Simulation summary

A vanadium atom occupying an Al lattice site in elpasolite Rb2NaAlF6 [#225] (1 of 4 replaced) was studied in HSE06, where its theoretical gap between filled and empty levels equals 3.605 eV, its net spin moment of the cell equals 2 μB and its largest spin moment on one atom equals 1.870 μB.

Cu4ZnCdPb2Te8 [#38] was studied in HSE06 (remark: doubtful: it includes the strain energy of another functional's geometry), where its formation energy equals -0.28 eV/atom.

Within HSE12, MnAl2 [#70] is found to have a density of states within about 0.4 eV of the Fermi level of 0.403 states/eV per atom, a spin polarisation near the Fermi level of -34.75 % and a largest spin moment on one atom of 3.640 μB.

The (11-20) surface of ZnInPS [R3m] (16.0 Å film) was studied in r²SCAN, where its ionization potential equals 5.59 eV.

Within PET-OMAD-S+D3(BJ) (machine-learned potential), a (100)-oriented CsCu2Cl2I surface [#11] (14.1-Å-thick slab) is found to have a surface energy of 0.30 J/m2.

Sr3HfFe2O9 [#164] was studied in SCAN+rVV10, where its magnetic moment equals 0.53 μB/atom.

Within r²SCAN, a (001)-oriented Mo2Pd3 surface [#139] (9.9-Å-thick slab) is found to have a work function of 4.19 eV.

Within HSE06, In substituting for Pd in CaPdAl6 [P4/mmm] (1 in 4) is found to have a density of states within about 0.4 eV of the Fermi level of 0.218 states/eV per atom.

Mg3YRhNi7 [#160] was studied in HSE06, where its density of states within about 0.4 eV of the Fermi level equals 0.608 states/eV per atom.

A 2D sheet of FeCoPI [#25] (3-layer) was studied in r2SCAN+rVV10, where its density of states within about 0.2 eV of the Fermi level equals 0.535 states/eV per atom.

Within PET-OMat-S (machine-learned potential), Mg2Pb3Se3TeS [#44] is found to have a formation energy of -0.71 eV/atom.

a (100)-oriented ScVSb surface [#62] (10.7-Å-thick slab) was studied in r²SCAN (remark: doubtful: the cells may be in different spin or electronic states, so their differences needn't come from the stated change), where its surface energy equals 1.58 J/m2.

Within HISS, WPd5Cu4 [#123] is found to have a theoretical band gap of 0.00 eV.

La3Ag4Sn2Ge2 [#12] was studied in MACE-MPA-0 (machine-learned potential) (remark: without LO-TO splitting), where its highest zone-center phonon equals 197 cm-1.

PbBiSbO6 [P312] was studied in optB88-vdW, where its volume equals 16.1 Å³/atom.

ZrBi [#129] was studied in PET-OMAD-S (machine-learned potential), where its elastic constant C44 equals 31.79 GPa, its Poisson's ratio (Hill average) equals 0.307, its longitudinal speed of sound in a polycrystal equals 3.668 km/s, its transverse speed of sound in a polycrystal equals 1.937 km/s and its elastic Debye temperature equals 222.4 K.

Within r2SCAN+rVV10, a (110)-oriented K2MnHgCl6 surface [#2] (10.8-Å-thick slab) (remark: not the ground state) is found to have a largest spin moment on one atom of 4.503 μB.

a (100)-oriented EuFCl surface [#129] (4.0-Å-thick slab) was studied in HSEsol, where its theoretical band gap equals 2.75 eV.

A neutral V_Rh center (5-fold site) in LaRh2P2 [#129] (calculated in a cell of 40 atoms) was studied in r²SCAN, where its density of states within about 0.4 eV of the Fermi level equals 0.533 states/eV per atom.

a (001)-oriented Li2O surface [#62] (5.8-Å-thick slab) was studied in HSE06, where its theoretical smallest direct gap equals 3.592 eV.

Within PBEsol, a (010)-oriented Fe4Co3PtNi2 surface [#38] (7.2-Å-thick slab) is found to have a work function of 4.81 eV.

NaRaAgAs2 [F222] was studied in r²SCAN, where its lattice constant a equals 6.715 Å, its lattice constant b equals 6.716 Å, its lattice constant c equals 11.38 Å, its density equals 6.560 g/cm³, its mean distance to the nearest neighbour equals 2.874 Å and its mean distance from Na to its 4 nearest neighbours equals 2.848 Å.

a (010)-oriented CuZn3Ga surface [#63] (17.2-Å-thick slab) was studied in r²SCAN, where its theoretical band gap equals 0.00 eV.

Within BLYP, SrIr4Zn8 [#12] is found to have a density of states within about 0.4 eV of the Fermi level of 0.386 states/eV per atom.

CuCdGaS3 [#8] was studied in PET-OMat-S (machine-learned potential), where its formation energy equals -0.57 eV/atom.

Within PBEsol+D3, Mg3HgZn2Te6 [#156] is found to have a theoretical widest gap near the Fermi level of 0.653 eV and a theoretical gap between filled and empty levels of 0.653 eV.

a (110)-oriented LaOH surface [#216] (11.9-Å-thick slab) was studied in r²SCAN, where its electron affinity equals 0.93 eV.

Within WC, Bi substituting for Nb (12-fold site) in Nb5Te4 [I4/m] (1 in 15) is found to have a density of states within about 0.4 eV of the Fermi level of 0.516 states/eV per atom.

a (100)-oriented Sr2CoPtO6 surface [#87] (10.5-Å-thick slab) was studied in PBEsol, where its mean distance to the nearest neighbour equals 2.000 Å, its distance between the film's outermost nuclei equals 10.04 Å and its shortest distance between two atoms equals 1.662 Å.

Within MGGAC, Mn2NiAl3 [#123] is found to have a density of states within about 0.2 eV of the Fermi level of 0.499 states/eV per atom, a spin polarisation near the Fermi level of -3.21 % and a largest spin moment on one atom of 3.191 μB.

GaAlAsSb [Pmm2] was studied in HISS, where its theoretical smallest direct gap equals 1.495 eV.

Within r2SCAN+rVV10, a (11-20)-oriented TlCoBiCl6 surface [#149] (10.0-Å-thick slab) (remark: doubtful: it includes the strain energy of another functional's geometry) is found to have a surface energy of 0.25 J/m2.